Simulation summary

PBE0-D3(BJ)/SMD//B3LYP-D4 run on Si–H oxidation in Si(SiH3)2F–H (Si model cluster) by HO2⁻(aq), stepwise oxidative pathway, 1 M etchant, 3 added explicit waters (remark: this method missed its lab check) finished: Gibbs energy of activation at 25 °C taken as the largest increase from the reactants or any preceding minimum = 43.4 kJ/mol, log10 of the Eyring rate constant per bond (s⁻¹) at 25 °C and 1 M etchant = 5.2
LC-ωPBE-D3(BJ)/SMD//B3LYP-D4 run on H2O2 + GeH2(OH)(GeH3) → H2O + GeH(OH)2(GeH3) (in water), purely implicit solvation in pure water, undissociated molecules at 1 M (remark: checked against only a few measurements) finished: Δ_rG(25 °C) = -378.9 kJ/mol
CCSD(T)//PBE0-D3(BJ) run on gas-phase reaction GeMe(OMe)3 → Ge(OMe)3 + Me finished: DH_298 (bond dissociation enthalpy) = 347.4 kJ/mol
ωB97M-V//ωB97X-D3(BJ) run on unimolecular decomposition SiCl2(NH2)⁻ → Cl + SiCl(NH2)⁻ in vacuum (remark: not checked against measurements) finished: dissociation energy at 0 K = 4.86 eV